Computed values

Formula; System; Method; Remark; Result
amorphous mixed oxide of indium, gallium and zinc in the atomic proportions 1:4:1; "In atom (bonded to 4 O and 1 H; to 6 O without the defect; 1.95 Å from the defect) at an O vacancy holding one H (charge +1; as H on metal; the missing O was bonded to 1 In, 1 Ga and 1 Zn; nearest metals Ga at 1.9 Å, In at 2.2 Å, Zn at 2.2 Å, Ga at 3.4 Å and Ga at 3.6 Å)"; HSE06 on r2SCAN geometries; "such values missed their lab check, which had only other elements; a learned potential made the glass"; quadrupole coupling constant C_Q of ¹¹⁵In -216 MHz
aqueous cleavage of the Si-Sb bond of SiF3-SbH2 (a cluster model of antimony-doped silicon) by F⁻; 3 additional explicit water molecules, 1 M etchant, associative mechanism; PBE0-D3(BJ)/SMD//B3LYP-D4; this method missed its lab check; "Gibbs free energy of the fourth transition state (H transfer) relative to the separated reactants at 25 °C -4.0 kJ/mol; G(product complex) − G(separated reactants) at 25 °C -84.5 kJ/mol"
(101) face of alpha-cristobalite (SiO2) bearing 4.9 OCH3 groups per square nanometer; "surface C atom (bonded to 3 H, and to C of the adsorbate; 0.2 Å above the adsorbate-free surface's top heavy atom) beside reacted CO (turned into C2H3O (with CH3 from the slab, on O)), adsorbed at an areal density of 0.61/nm²"; r2SCAN on r2SCAN+rVV10 geometries; other products may be lower; "Bader charge on C in the ground state -0.06 e; Bader charge on core-ionised C, counting the hole's positive charge -1.12 e"
attack of the HO2⁻ anion on the Si-N bond of the silicon nitride model cluster Si(NH2)F2-N(SiH3)2 in aqueous solution, cleaving it with the O-O bond of the anion preserved; 3 additional explicit water molecules, 1 M etchant, associative mechanism; LC-ωPBE-D3(BJ)/SMD//B3LYP-D4; this method missed its lab check; "Gibbs free energy of TS5 (H transfer) relative to the separated reactants at 25 °C -16.9 kJ/mol; Gibbs free energy of the fifth intermediate (adduct) relative to the separated reactants at 25 °C -15.9 kJ/mol; Gibbs energy ΔG of transition state 6 (silicon–nitrogen bond cleavage) at 25 °C referenced to the reactants at infinite separation -8.3 kJ/mol; G(product complex) − G(separated reactants) at 25 °C -69.8 kJ/mol"